Computed values

[rev-vdW-DF2] the reaction MoCl5* + B* → MoCl4* + BCl* on Mo(111) (remark: this method puts whole depositions too far uphill): energy change of the surface reaction, each species adsorbed on its own = 0.13 eV
[RPBE//r2SCAN+rVV10] Si(111) whose top-layer Si atoms each carry one H, etch step (*Si)SiBr3 → *SiBr + SiBr2(g) (SiBr2 leaving), 1.15 nm² supercell (remark: r2SCAN+rVV10 missed its lab check on desorption): ΔE_rxn (to separated products) = 0.80 eV, E_des of the gaseous product = -0.13 eV
[HSE06-D3(BJ)//r2SCAN+rVV10] amorphous SiO2 terminated with free OH groups at 1.4 per nm², etch step (*O)3SiF + HF(g) → (*O)2SiF2 + *OH (HF breaking the Si-O back bond), fourfold-coordinated Si, initially 1.58 Å from F and 1.63/1.63/1.65 Å from its O neighbors, 1.65 Å bond dissociates, 1.45 nm² simulation cell (remark: not checked against measurements; one patch of a glass that a learned potential made; one site of one small amorphous model; other bonds change too; the surface is metastable, as it has a lower form): product energy minus the sum of the isolated reactant energies = -2.04 eV
[RPBE//rev-vdW-DF2] the reaction CH2CHCHCH2O* + O* → CH2CHCCH2O* + OH* on Ru(10-11) (remark: not checked against measurements): energy change of the surface reaction, each species adsorbed on its own = 0.18 eV